PtBiTe [P2₁3], Br-for-Te substitution (BrTe), 1 of 8 replaced | DFT (r2SCAN) | N(E) within ~0.4 eV of E_F: 0.406 states/eV per atom
HfTaSi2 [R-3m], neutral Hf vacancy, 28-atom cell | DFT-PBEsol | N(E) within ~0.4 eV of E_F: 0.545 states/eV per atom
HfTiSi₄ [P1̄], neutral vacant Si site (VSi) (next to 2 Hf, 2 Si and 4 Ti), 36 atoms per supercell | DFT-PBEsol | N(E) within ~0.4 eV of E_F: 0.269 states/eV per atom
TiV₃O₈ [Immm] | DFT-PBE | N(E) within ~0.4 eV of E_F: 0.489 states/eV per atom | spin polarisation near the Fermi level: 89.05 % | maximum local spin moment: 0.806 μB
Nb₂Si₃C₅ [R3m], Ta-for-Nb substitution (TaNb) (site 2 of 2), 16.7% Ta-doped | DFT-PBE | N(E) within ~0.4 eV of E_F: 0.346 states/eV per atom
In₅N₂P₃ [Cm] | DFT-PBEsol | N(E) within ~0.4 eV of E_F: 0.102 states/eV per atom
spinel NiCr₂O₄ [Fd3̄m], neutral O self-interstitial (Oᵢ), 28 atoms per supercell | DFT (r2SCAN) (remark: doubtful: the cells may differ in a second way, such as a distortion that only some of them made, so their differences needn't come from the stated change) | N(E) within ~0.4 eV of E_F: 0.293 states/eV per atom
CrSi [P2₁3], neutral Si-on-Cr antisite (SiCr), 32 atoms per supercell | DFT (r2SCAN) | N(E) within ~0.4 eV of E_F: 0.859 states/eV per atom
PdGa5 [I4/mcm], Ni substituting for Pd, 1 in 4 | DFT-PBEsol (remark: doubtful) | N(E) within ~0.4 eV of E_F: 0.244 states/eV per atom
HfSc₃N₄ [Pm3̄m] | DFT-PBE | N(E) within ~0.4 eV of E_F: 0.152 states/eV per atom
cubic Laves phase ZrV₂ | DFT (LDA) | N(E) within ~0.4 eV of E_F: 1.818 states/eV per atom
Fe₂CoNiB₄ [Pm] | RPBE | N(E) within ~0.4 eV of E_F: 0.543 states/eV per atom | spin polarisation near the Fermi level: -41.11 % | maximum local spin moment: 0.824 μB
NbSbI [P6̄m2], Te-for-I substitution (TeI), 25% Te-doped | MS2 | N(E) within ~0.4 eV of E_F: 0.619 states/eV per atom
Ti5C2N3 [C2/m] | WC | N(E) within ~0.4 eV of E_F: 0.324 states/eV per atom
rhombohedral Sb, substitutional As (AsSb), 1 of 32 replaced | r2SCAN+rVV10 (remark: doubtful) | N(E) within ~0.4 eV of E_F: 0.144 states/eV per atom
AuSn [Cmcm], As-for-Sn substitution (AsSn), 1-in-16 doping, with -1.5% equibiaxial strain parallel to (112̄0) | DFT (r2SCAN) | N(E) within ~0.4 eV of E_F: 0.339 states/eV per atom